{"compound": "monoclinic stannic sulfate", "space_group": "C2/c", "method": "r2SCAN+rVV10", "total magnetic moment per atom [μB/atom]": 0.00}
{"compound": "monoclinic Sc5Se8", "space_group": "C2/m", "method": "DFT-r2SCAN", "total magnetic moment per atom [μB/atom]": 0.00}
{"compound": "monoclinic Ba2GeP2", "space_group": "P21/c", "method": "DFT-HSE06", "total magnetic moment per atom [μB/atom]": 0.00}
{"compound": "Ruddlesden-Popper distrontium titanate", "method": "DFT-r2SCAN", "total magnetic moment per atom [μB/atom]": 0.00}
{"compound": "tetragonal InNb8", "space_group": "I4/mmm", "method": "DFT-r2SCAN", "total magnetic moment per atom [μB/atom]": 0.00}
{"compound": "Fe8C", "space_group": "I4/mmm", "method": "DFT-r2SCAN", "total magnetic moment per atom [μB/atom]": 2.24}
{"compound": "monoclinic TiCu3CsSe4", "space_group": "P2", "method": "r2SCAN+rVV10", "total magnetic moment per atom [μB/atom]": 0.00}
{"compound": "alpha-germanium(II) selenide", "method": "r2SCAN+D4", "total magnetic moment per atom [μB/atom]": 0.00}
{"compound": "monoclinic Cu2B2TeS3", "space_group": "C2", "method": "DFT-r2SCAN", "total magnetic moment per atom [μB/atom]": 0.00}
{"compound": "trigonal La2GeCl2", "space_group": "P-3m1", "method": "DFT-r2SCAN", "total magnetic moment per atom [μB/atom]": 0.00}
{"compound": "CsTbTe4", "space_group": "P4/nbm", "method": "DFT-HSE06", "remark": "4f moments left out", "total magnetic moment per atom [μB/atom]": 0.00}
{"compound": "monoclinic Ti4NiS8", "space_group": "C2/m", "method": "DFT-r2SCAN", "total magnetic moment per atom [μB/atom]": 0.00}
{"compound": "Nb4Co2N", "space_group": "Fd-3m", "method": "DFT-r2SCAN", "total magnetic moment per atom [μB/atom]": 0.43}
{"compound": "Zr3Tc2Zn", "space_group": "P4/mmm", "method": "DFT-r2SCAN", "total magnetic moment per atom [μB/atom]": 0.00}
{"compound": "stannite HgCu2GeTe4", "space_group": "I-42m", "method": "r2SCAN+rVV10", "total magnetic moment per atom [μB/atom]": 0.00}
{"compound": "hexagonal AlLu3N2", "space_group": "P63/mmc", "method": "DFT-r2SCAN", "total magnetic moment per atom [μB/atom]": 0.00}
{"compound": "tetragonal Ta2La3N6", "space_group": "I4/mmm", "method": "optB86b-vdW", "total magnetic moment per atom [μB/atom]": 0.00}
{"compound": "cubic GaNiGe", "space_group": "F-43m", "method": "DFT-r2SCAN", "total magnetic moment per atom [μB/atom]": 0.00}
{"compound": "monoclinic ZrLu2O5", "space_group": "C2/m", "method": "DFT-r2SCAN", "total magnetic moment per atom [μB/atom]": 0.00}
{"compound": "orthorhombic strontium digermanide", "method": "DFT-r2SCAN", "total magnetic moment per atom [μB/atom]": 0.00}
{"compound": "trigonal Cu2BaGeS4", "space_group": "P3121", "method": "r2SCAN+rVV10", "total magnetic moment per atom [μB/atom]": 0.00}
{"compound": "rhombohedral TaZr3C4", "space_group": "R-3m", "method": "DFT-r2SCAN", "total magnetic moment per atom [μB/atom]": 0.00}
{"compound": "trigonal Ga3Au2Pd", "space_group": "P-3m1", "method": "DFT-r2SCAN", "total magnetic moment per atom [μB/atom]": 0.00}
{"compound": "orthorhombic sodium triniobate", "space_group": "Pmmn", "method": "DFT-r2SCAN", "total magnetic moment per atom [μB/atom]": 0.00}